{"formula": "amorphous gallium-zinc oxide (1:2 Ga:Zn)", "case": "Ga atom (neighbours O at 1.87, 1.88 and 1.91 Å; H at 1.52 Å; nearest metal Ga at 3.01 Å; 1.52 Å from the defect) at interstitial H (charge -1; as H on metal; nearest metals Ga at 1.5 Å, Zn at 2.2 Å, Zn at 2.3 Å, Zn at 2.9 Å and Zn at 3.4 Å)", "xc": "r²SCAN", "remark": "such values missed their lab check; a learned potential made the glass; usually not the lowest form at this charge", "quadrupole coupling C_Q of ⁷¹Ga [MHz]": -28.9, "field-gradient asymmetry η": 0.51}
{"formula": "the aqueous cleavage of the Ti-N bond of Ti(OH)3-NHTi(OH)3 (a cluster model of the oxidised surface of a nitride of Ti) by NH2OH (by its O)", "case": "3 further explicit waters, etchant at 1 mol/L, a path on which the metal first binds the new group", "xc": "r²SCAN-D4/SMD//B3LYP-D4", "remark": "this method missed its lab check; rough, as its top isn't a saddle; the metal has fewer neighbors than in many solids, so may react far more easily than its film; the metal may hold too few waters; ωB97M-V's barriers on metals are below measured ones; forms with a further bridge, which can be much lower, were left out", "Gibbs energy barrier at 25 °C (largest rise from the reactants or any minimum reached first) [kJ/mol]": 31.7, "log10 of the Eyring rate per bond in s⁻¹ (25 °C, 1 mol/L of etchant)": 7.2}
{"formula": "the gas-phase ion-pair formation e⁻ + ZnMe(CH2Ph) → Zn(CH2Ph)⁺ + CH3⁻ + e⁻", "xc": "r²SCAN-D4//ωB97X-D3(BJ)", "remark": "not checked against measurements", "thermochemical threshold energy at 0 K [eV]": 9.68}
{"formula": "the second intermediate in the aqueous cleavage of the Al-Sb bond of Al(OH)2(H2O)-SbH2 (a cluster model of AlSb) by HBr", "case": "3 further explicit waters, etchant at 1 mol/L, its parts already together, a path on which the metal first binds the new group; at this point: with the bond broken and a new group other than water on the metal", "xc": "B3LYP-D4/C-PCM", "Al-Sb distance (bond to the leaving group) [Å]": 4.506, "Al-Br distance (new bond) [Å]": 2.530, "angle between the new bond and the bond to the leaving group [degrees]": 121}
{"formula": "the gas-phase ion-pair formation e⁻ + TeOF3 → TeOF2⁺ + F⁻ + e⁻", "xc": "CCSD(T)//ωB97X-D3(BJ)", "remark": "not checked against measurements", "thermochemical threshold energy at 0 K [eV]": 9.60}
{"formula": "substitutional defect Sb_Mo in an unsupported 2H-MoSe2 sheet one monolayer thick", "xc": "rev-vdW-DF2", "remark": "such values missed their lab check", "transition level above valence band (+1/0) [eV]": -0.02, "transition level below conduction band (+1/0) [eV]": 1.52, "transition level relative to the vacuum level (+1/0) [eV]": -5.56, "transition level above valence band (0/-1) [eV]": 0.74, "transition level below conduction band (0/-1) [eV]": 0.76, "transition level relative to the vacuum level (0/-1) [eV]": -4.80}
{"formula": "gas-phase proton-transfer reaction NbI5 + N2H4 → Nb(NH2NH)I4 + HI", "xc": "ωB97M-V//ωB97X-D3(BJ)", "remark": "this method missed its lab check on transition metals' reaction enthalpies", "reaction enthalpy at 298 K [kJ/mol]": -67.7, "Gibbs energy of reaction at 100 °C and 1 bar [kJ/mol]": -59.3, "Gibbs energy of reaction at 200 °C and 1 bar [kJ/mol]": -57.9, "Gibbs energy of reaction at 300 °C and 1 bar [kJ/mol]": -56.8, "Gibbs energy of reaction at 400 °C and 1 bar [kJ/mol]": -56.0}
{"formula": "anatase TiO2", "sg": "I4_1/amd, no. 141", "case": "N_O–H_i complex, charge +1, spin 1/2, about Cs symmetry, nucleus: N with 1 H at 1.03 Å and 3 Ti at 2.07 to 2.47 Å, part of the defect and with the most spin", "xc": "HSE", "remark": "this charge is never the stable one", "principal ¹⁴N hyperfine value (smallest in size) [MHz]": -12.8, "principal ¹⁴N hyperfine value (middle in size) [MHz]": -15.0, "principal ¹⁴N hyperfine value (largest in size) [MHz]": 101, "core-polarization part of the isotropic ¹⁴N hyperfine coupling [MHz]": -38.9}